Calculated properties

BeAgSb [P63mc] by PBEsol => density of states within about 0.2 eV of the Fermi level 0.104 states/eV per atom, shear modulus (Hill average) 23.15 GPa, Young's modulus (Hill average) 61.38 GPa, elastic constant C11 100.8 GPa, elastic constant C12 55.22 GPa, elastic constant C13 29.03 GPa
fcc Ir [Fm-3m] by TPSS => density of states within about 0.2 eV of the Fermi level 0.898 states/eV per atom, mean Fermi velocity 7.967 10⁵ m/s
Zn2SSe [R-3m] by r2SCAN => density of states within about 0.2 eV of the Fermi level 0.129 states/eV per atom
Ti3C2 [P63/mmc], pressurized to 8 GPa by PBEsol (remark: doubtful) => density of states within about 0.2 eV of the Fermi level 0.287 states/eV per atom